Computed values

mBEEF gives a neutral Si vacancy (site 3 of 3) in a sheet of SiAs (36-atom cell) a valence band maximum below the vacuum level of 5.45 eV.
GAM predicts that the (101) surface of Tl2SeBr6 (I4/m) (17.7 Å film) has a valence band maximum below the vacuum level of 6.42 eV.
r2SCAN meta-GGA gives a (100)-oriented surface of BiBrMnS2 (C2/m) (12.5 Å thick layer) (remark: not the ground state) a valence band maximum below the vacuum level of 4.37 eV.
r2SCAN+D3(BJ)-ATM predicts that a (11-20)-oriented surface of potassium lithium sulfide (KLiS) (P63/mmc) (6.2 Å thick layer) has a valence band maximum below the vacuum level of 4.38 eV.